Simulation summary

compound, symmetry, theory, remark, formation energy [eV/atom]
CdHg₂Zn₂O₅, R3m, PBEsol, -, -0.83
Na4RaP2, R-3m, r2SCAN+SOC, -, -0.63
Ba₄MgSe₅, R3̄m, r2SCAN+D3(BJ), doubtful: it includes the strain energy of another functional's geometry, -2.15
SrSnS₂, Cm, r2SCAN, -, -1.46
NaBa₂TaO₅, Immm, PBEsol, -, -2.66
CoIr₃Sb₄TeSe₃, R3, PET-OMat-S (machine-learned potential), -, -0.36
K₂NaAs, F4̄3m, r2SCAN, -, -0.46
MgPb2SnTe2S2, P2/m, r2SCAN, -, -0.59
HfZr2Pd, P4/mmm, PET-OMat-S (machine-learned potential), -, -0.36
In₃Al₃N₂As₄, P3m1, LDA, doubtful: it includes the strain energy of another functional's geometry, -0.24
MgHgPb₂As₃P, P1, HSE06, -, -0.06
Pb₅S₃Se₂, R3̄m, r2SCAN, -, -0.69